Calculated properties

Formula, Symmetry, Functional, Atomic volume [Å^3/atom]
MoWTaTi, No. 47, DFT-r2SCAN, 16.3
Ni4LaSc, No. 216, PET-OMat-S (machine-learned potential), 15.2